Calculated properties

Crystal, Space group, System, Theory, Remark, Result
delta′-Ti2N, I41/amd, r2SCAN structure, DFT-HSE06, -, "resistivity–mean free path product for transport along a, constant-λ approximation 16.1 ×10⁻¹⁶ Ω m²; product of bulk resistivity and electron mean free path for current along c, with constant mean free path 29.2 ×10⁻¹⁶ Ω m²; ρ·λ (constant-MFP model, with ρ taken as 3/Tr σ) 18.9 ×10⁻¹⁶ Ω m²"
Si-terminated bare CoSi2(111) surface (outermost trilayer Si-Co-Si), -, "Mo atom (in Cl3Mo; bonded to 3 Cl, and to 4 Si and 3 Co of the surface) of reacted MoCl5 (split into Cl3Mo (on Co and Si), Cl (on Co and Si) and Cl (on Si)), adsorption density 0.91 nm⁻²", r2SCAN+rVV10, other products may be lower, minimum Mo–Cl bond length 2.60 Å; max. Mo-Cl bond distance 2.70 Å; d_min(Mo_ads–Si_surf) 2.40 Å; longest Mo–Si bond length to the surface 2.48 Å; d_min(Mo_ads–Co_surf) 2.57 Å; longest Mo–Co bond length to the surface 2.60 Å
aqueous-phase rupture of the Si–O linkage by the OH⁻ ion in titanium silicate modeled as the cluster Si(OH)3-OTi(OH)3, -, "associative attack at 1 molar etchant, with 3 more water molecules included explicitly", ωB97M-V/C-PCM//B3LYP-D4, "this method missed its lab check; includes the metal's uptake of water; the metal may hold too few waters; forms with a further bridge, which can be much lower, were left out", "reactant-complex free energy at 25 °C, referenced to the free reactants -66.4 kJ mol⁻¹; ΔG‡(TS1) relative to separated reactants (Si–O formation + 2 H transfers, 25 °C) 20.8 kJ mol⁻¹; G(adduct intermediate) − G(separated reactants) at 25 °C -13.8 kJ mol⁻¹; Gibbs free energy of TS2 (Si–O bond cleavage) relative to the separated reactants at 25 °C 0.6 kJ mol⁻¹; ΔGPC relative to isolated reactants (T = 25 °C) -39.5 kJ mol⁻¹"
amorphous WO3 with 4.1 × 10¹⁴ OH/cm² (model of W native oxide), -, "reaction O-H* + RuO4 → O* and (RuO4·H)*, 1.46 nm² supercell, gas pressure 10 Pa", transition-state theory on r2SCAN+rVV10, this method missed its lab check on sticking probabilities; one patch of a glass that a learned potential made; with estimated vibrations, "log₁₀ of the Arrhenius prefactor for the surface reaction starting from the adsorbed state, in s⁻¹, at 250 °C 11.6; log10 of the surface reaction rate constant relative to the adsorbed state, k in s⁻¹, T = 250 °C -0.2"
pristine C54 TiSi2(001), -, "surface Ti atom (bonded to 7 Si, and to F of the adsorbate; 0.1 Å above the adsorbate-free surface's top heavy atom) beside intact adsorbed MoF6, adsorption density 0.64 nm⁻²", PBEsol ΔSCF on r2SCAN+rVV10 geometries, "its lab check passed, but had no case like this; the thin slab distorts; the surface is metastable, as it has a lower form; partly dissociated, with a bond stretched by over 18%; at best metastable, as a reacted form is lower; a bond of the surface opens", Ti 2p3/2 CLS relative to the substrate component 0.71 eV
V_O defect in the interface region of a-Al2O3 on a-In3GaZn2O8, -, "site in the amorphous Al2O3 film, 2.0 Å off interface 1, bonds to 2 aluminum and 1 indium", TASK, one site in one model; a nearby site is lower; a lower state of another sort isn't counted; includes a wider rearrangement of the stack; not converged with the cell's size; a lower structure may be missing; the same calculation in HSE06 missed its lab check, +2/0 CTL referenced to the VBM of amorphous In3GaZn2O8 1.79 eV
uncovered (110) face of tungsten, -, "O atom (in C2H5O; bonded to C, and to W of the surface) of reacted Si(OEt)4 (split into C6H15O3Si (on W) and C2H5O (on W)), adsorption density 0.88 nm⁻²", r2SCAN ΔSCF on r2SCAN+rVV10 geometries, not checked against measurements; other products may be lower, "core-level O 1s binding-energy shift (relative to O bonded to C and Si in gaseous Si(OEt)4, after adding the adsorbate-free surface's work function) -1.60 eV; initial-state part of the O 1s shift (relative to O bonded to C and Si in gaseous Si(OEt)4, after adding the adsorbate-free surface's work function) 1.88 eV; final-state (screening) part of the O 1s shift (relative to O bonded to C and Si in gaseous Si(OEt)4, after adding the adsorbate-free surface's work function) -3.48 eV"
"freestanding Hf0.5Zr0.5O2 membrane with (110) faces and 8 cation layers, derived from the monoclinic P21/c polymorph", -, "cations ordered in alternating Hf and Zr planes, 2 H2O per surface, in-plane cell area 38 Å²", r2SCAN+rVV10, not checked against measurements, ECoN in cation layer 1 from the surface (mean of both sides) 6.4; ECoN in cation layer 2 from the surface (mean of both sides) 6.85; ECoN in cation layer 3 from the surface (mean of both sides) 6.7; ECoN in cation layer 4 from the surface (mean of both sides) 6.7
(101)-oriented α-cristobalite SiO2 with a single-silanol surface concentration of 4.9 × 10¹⁴ cm⁻², -, "C atom (in a molecule with no bond to the surface; bonded to H, C and N; one of 2 alike) of intact adsorbed imidazole, adsorption density 0.61 nm⁻²", r2SCAN on r2SCAN+rVV10 geometries, -, "C Bader charge (ground state) 0.43 e; final-state partial charge on C from Bader analysis, including the charge of the core hole -0.77 e; adsorbate's uptake of Bader electrons in response to core ionisation (overstates the charge transfer) 0.08; difference between the highest and lowest initial-state C 1s shifts of like atoms 0.25 eV"
an isolated pair of neutral O and Bi atoms, -, "lowest electronic state found, relative to the separate atoms", scalar-relativistic LDA, "not checked against measurements; lacks spin-orbit coupling, which matters here", energy relative to the separated atoms at R = 1.5 Å 0.178 eV; energy relative to the separated atoms at R = 1.6 Å -2.821 eV; energy relative to the separated atoms at R = 1.8 Å -5.211 eV
Sm in place of Hf at the 180° domain wall on (010) in polar orthorhombic (Pca21) Hf0.5Zr0.5O2, -, "with the tetragonal pattern reversed and the polar layers in register, which is locally Pbca, cations ordered in planes that alternate along c, charge -1, defect at (0, 0, 0) of the non-polar parent's cell, one defect per 53 Å² of wall, wall moving with oxygen crossing the cation plane", LDA on r2SCAN+rVV10 geometries, not checked against measurements, energy barrier for moving the defect-free domain wall over the same wall area 0.766 eV
"otherwise bare Si0.5Ge0.5(001)-2×1 surface, biaxially strained by −2.0% to match the in-plane lattice of Si", -, "reaction GeH2* → GeH* + H* (decomposition of an adsorbed fragment; the group's H moves to a surface Si atom that is two bonds from its site) bridging the two atoms of one dimer (Si and Si), 2.36 nm² slab cell", HSE06-D3(BJ)//r2SCAN+rVV10, r2SCAN+rVV10 missed its lab check on barriers; one random arrangement of the alloy, "energy barrier 0.98 eV; Ea,rev 1.03 eV"
diamond cubic Si, -, "titanium on a lattice site, charge -1, spin 1/2, about D2d symmetry, nucleus: Si with 4 Si at 2.33 to 2.36 Å, 3.89 Å from the atom with the most spin, mean of 8 alike", DD-PBE0 on HSE06 geometries, sensitive to the k-mesh; the isotropic part lacks core polarization, isotropic part of the ²⁹Si hyperfine tensor -35.3 MHz; anisotropic part b of the silicon-29 hyperfine interaction (where A∥ = a + 2b) -0.35 MHz
AlH3* → AlH2* + H* on Mo(110), -, -, optB88-vdW//rev-vdW-DF2, the same calculation in rev-vdW-DF2 missed its lab check, transition-state energy relative to the adsorbed reactant 0.36 eV; energy of the activated complex relative to the reactant in the gas phase -2.73 eV
decomposition of adsorbed SiIN(C(CH3)(NCH(CH3)2))(CH(CH3)2) to adsorbed SiN(C(CH3)(NCH(CH3)2))(CH(CH3)2) and an adsorbed iodine atom on the Co/Si-terminated (100) surface of CoSi, -, -, rev-vdW-DF2, -, "silicon-iodine distance in the activated complex (bond being broken) 3.29 Å; ν_imag of the transition state (magnitude, slab frozen) 12 cm-1; Bader charge on the adsorbate in the transition state (net) -0.20 e; change in forward activation energy on including zero-point energy 0.01 eV"
"SiO2 on strained Si0.75Ge0.25(001), lattice-matched in-plane to Si", -, "Si dangling bond (backed by two Si and one Ge, a centre of the Pb family) near the interface, 0.9 Å into the Si0.75Ge0.25 from interface 1, total charge 0, reaction: Si-H + HF → Si-F + H2", DFT-r2SCAN, one path at one site in one model; the products have a lower arrangement; not checked against measurements, "Ea,rev 1.98 eV; energy difference between final and initial states, E_f − Ei -0.46 eV"
SiH3F on Ir(211), -, -, rev-vdW-DF2, "this method missed its lab check; some starts fell apart, so it may be short-lived", "binding energy to the surface (negative if bound) -0.33 eV; formation energy relative to HF(g), SiH4(g) and H2(g) -1.43 eV"
gas-phase reaction GaMe2(nPr) → GaHMe2 + propene, -, -, CCSD(T)//PBE0-D3(BJ), the same calculation in ωB97M-V missed its lab check, one-step enthalpic barrier at 298 K 136.2 kJ mol⁻¹
reduced-density amorphous InGaZnO4 (ρ = 5.53 g cm⁻³), -, "O atom (bonded to 2 In and 1 Ga; 3.44 Å from the defect) at an O vacancy (charge +2; the missing O was bonded to 1 In and 2 Ga; nearest metals In at 2.3 Å, Ga at 2.5 Å, Zn at 2.9 Å, Ga at 3.1 Å and Ga at 3.5 Å)", DFT-r2SCAN, "not checked against measurements; a learned potential made the glass; without the cell's charged background, about 0.2 eV higher per unit of positive charge; with the core hole its sign may differ", "initial-state O 1s core-level binding energy shift relative to the O average in the defect-free film 0.05 eV; ΔEB(O 1s, initial state) with respect to the same site in the defect-free cell 0.00 eV"
a stack of amorphous Al2O3 on ZnO(11-20), -, interface 2, HISS, one small model of the interface; the same calculation in HSE06 missed its lab check, "valence-band offset between ZnO and amorphous Al2O3, positive when the ZnO VBM is higher 0.70 eV; height of the amorphous Al2O3 conduction band edge above that of ZnO 2.37 eV"
hydroxylated monoclinic ZrO2(-111) facet bearing 4.5 bridging OH groups per square nanometer, -, "reaction O-H* + HfCpCl3 → O-Hf(C5H5)Cl2* + HCl (HfCpCl3 = trichloro(cyclopentadienyl)hafnium), lateral cell area: 1.33 nm²", r2SCAN+rVV10, this method missed its lab check on barriers; a higher saddle may lie on the way; an unconfirmed saddle; includes a rearrangement of the surface, barrier height measured from the adsorbed state 1.55 eV
3C-SiC, F-43m, "Rh on Si's site, in its lowest form at each charge", DD-r2SCAN, not checked against measurements, "one third of the trace of the isotropic elastic dipole tensor, Tr(P)/3, in the +1 charge state with the Fermi energy at the valence-band edge (positive if the defect expands the lattice) 6.2 eV"
gas-phase reaction SiH3OH → SiH2OH + H, -, -, a collision-limit estimate on r2SCAN-D4//PBE0-D3(BJ) with Lindemann falloff, not checked against measurements, "upper bound on the rate constant as log10(k/s⁻¹), 300 °C, 100 Pa N2 -17.9"
P42/nmc tetragonal Hf0.5Zr0.5O2 containing 6.25% cerium on the metal sites, -, "epitaxially strained to the (001) plane of the polar phase at -3% biaxial strain, in its own lowest-energy orientation, single Hf15Zr15Ce2O64 SQS", HSE06 on r2SCAN+rVV10 geometries, not checked against measurements, theoretical band-gap energy (counting any defect levels) 4.31 eV
gas-phase dissociative ionization e⁻ + MoOCl(OtBu) → MoCl(OtBu) + O⁺ + 2 e⁻, -, -, r2SCAN-D4//ωB97X-D3(BJ), not checked against measurements, "Eth (thermochemical, 0 K) 20.54 eV"
CO2 on Co(0001), -, -, r2SCAN+rVV10//rev-vdW-DF2, the same calculation in rev-vdW-DF2 missed its lab check, "binding energy to the surface (negative if bound) -0.23 eV; formation energy relative to H2O(g), CH4(g) and H2(g) 2.10 eV"
gaseous AlBr3(thf)⁺, -, "doublet, cation of: tribromo(tetrahydrofuran)aluminium", ωB97X-D3(BJ), -, length of the shortest bond between central Al and ligand Br 2.197 Å; longest center-to-ligand Al–Br distance 2.327 Å; aluminum–oxygen distance 1.810 Å; smallest Br–Al–Br bond angle 77 °; largest Br–Al–Br bond angle 124 °; minimum bond angle θ(Br–Al–O) 108 °
NiAl, Pm-3m, "free-standing 0.61 nm thick (110) film, 3 atomic layers, with 8.6 N atoms/nm² adsorbed in an ordered layer on the top face, 300 K, current along [001]", DFT-r2SCAN, not checked against measurements; the adsorbed layer is unstable against desorbing as molecules, Sharvin conductance per width GSh/W at a Fermi-level offset of -0.2 eV 5.02 G₀/nm; Sharvin conductance per width GSh/W at a Fermi-level offset of -0.1 eV 4.65 G₀/nm; Sharvin conductance per width GSh/W at a Fermi-level offset of +0.1 eV 6.45 G₀/nm; Sharvin conductance per width GSh/W at a Fermi-level offset of +0.2 eV 6.29 G₀/nm
deprotonation of [SnF(OH)3(H2O)2] to [SnF(OH)4(H2O)]⁻ and H⁺ in aqueous solution, -, -, ωB97M-V/SMD//B3LYP-D4 with 12 explicit outer waters plus a DLPNO-CCSD(T) correction found without them, the same calculation in ωB97M-V/SMD missed its lab check; the method's mean absolute error on like measurements is 1.9 log units, −log Ka at 25 °C 2.3
cleavage of the Si-H bond in Si(OH)F2-H by aqueous F⁻, -, "associative attack at 1 molar etchant, with 3 more water molecules included explicitly", B3LYP-D4/C-PCM, this method missed its lab check, Gibbs energy change at 25 °C on going from the structure at the foot of the ωB97M-V barrier to the one at its top 101.7 kJ mol⁻¹
O_3≡Si• defect near the interface of SiO2 on the polar faces of 4H-SiC, -, "4.6 Å into the amorphous SiO2 from interface 1, the Si face, (0001), of 4H-SiC against SiO2, total charge 0, reaction: Si-Cl + H2O → Si-OH + HCl", DFT-r2SCAN, one path at one site in one model; an end point may not be fully relaxed; a higher saddle may be missing; the path dips below its end; the products have a lower arrangement; not checked against measurements, "Ea,rev 1.25 eV"
bare Cu(111), -, "reaction HCOOH → O2CH* + H* (by O-H scission), 0.88 nm² cell, gas at 10 Pa", transition-state theory on optB88-vdW//r2SCAN+rVV10, r2SCAN+rVV10 missed its lab check on sticking probabilities, "Arrhenius activation energy Ea with the adsorbed state as initial state, T = 250 °C 0.47 eV; log10 of the surface reaction rate constant relative to the adsorbed state, k in s⁻¹, T = 250 °C 8.3; log10 of the back-reaction rate constant in s⁻¹ at 250 °C 5.0; log10 of the reaction probability at 250 °C -4.1"